Calculated properties

compound	case	theory	remark	⁶³Cu principal hyperfine coupling constant (smallest in magnitude) [MHz]	middle-magnitude principal ⁶³Cu HFCC [MHz]	largest-magnitude principal value of the ⁶³Cu hyperfine tensor [MHz]	core spin-polarization contribution to A_iso(⁶³Cu) [MHz]
cubic yttria	Y-site Cu (Cu_Y), charge -1, spin 1/2, on the Y site with 6 O at a mean 2.28 Å, about C1 symmetry, nucleus: Cu with 4 O at 1.96 to 2.13 Å, part of the defect and with the most spin	HSE06	transition-metal guests' couplings missed their lab check; much of the isotropic part may be the PAW potential's error; the orbital term is left out, and may be large	37.1	-119	-868	-233